First-principles data

monoclinic Ta3NbO8 (P2/m, no. 10) by DFT (LDA) => enthalpy of formation -3.0 eV per atom
scheelite-type NaO4I by MACE-MPA-0 (machine-learned potential) => enthalpy of formation -0.8 eV per atom; vs observed: formation enthalpy = -429.3 kJ/mol (298.15 K)
InBSeF4 (F-43m) by DFT (r2SCAN) (remark: doubtful: it includes the strain energy of another functional's geometry) => enthalpy of formation -2.1 eV per atom
C15 ScAl2 (Fd-3m) by DFT (r2SCAN) => enthalpy of formation -0.5 eV per atom; vs observed: formation enthalpy = -141.6 kJ/mol (reaction calorimetry)
CuS (P42/mmc) by DFT (PBEsol) => enthalpy of formation -0.1 eV per atom; vs observed: CuS (covellite, P63/mmc): formation enthalpy = -53.1 kJ/mol (298.15 K)
tetragonal LiCo4PBi2 (P4/mmm, no. 123) by DFT (PBEsol) => enthalpy of formation -0.1 eV per atom
monoclinic In3GaAlN5 (Cm, no. 8) by SevenNet-l3i5 (machine-learned potential) => enthalpy of formation -0.3 eV per atom
monoclinic VMoCl4 (P2/m, no. 10) by MACE-MPA-0 (machine-learned potential) (remark: doubtful: it includes the strain energy of another functional's geometry) => enthalpy of formation -0.9 eV per atom